Hg2Zn3STe4 (#160) by PET-OMAD-S+D3(BJ) (machine-learned potential) → average volume per atom 27.6 Å³ per atom
Sc2O2Se (P-3m1), -3% uniaxial strain along [0001] by GGA-PBEsol → average volume per atom 13.8 Å³ per atom
ZnZr2Sn (#139), in the unit cell of MgZr2Sn by r2SCAN-L → near-Fermi-level density of states (DOS, window half-width ≈ 0.2 eV) 0.623 states/eV per atom, mean Fermi velocity ⟨vF⟩ 4.542 10⁵ m/s
CoNi3F4Br4 (#8) by rVV10 (remark: not the ground state) → average volume per atom 18.6 Å³ per atom
W2Ru (#123), in the unit cell of Ta2Ru by r²SCAN → mean distance to the closest neighbouring atom 2.733 Å, mean W-site bond distance (CN = 8) 2.775 Å
CrCu3TeSe3 (#160) by HSE → magnetic moment 0.13 μB/atom
Hf6CNO (P312), -4.5% uniaxial strain along [1-100] by PET-OMAD-S (machine-learned potential) → strain-induced change in total energy 25.93 meV per atom, applied uniaxial stress (σ > 0 for tension) -12.31 GPa
CaPd2As4 (#139) by HSE → near-Fermi-level density of states (DOS, window half-width ≈ 0.4 eV) 0.169 states/eV per atom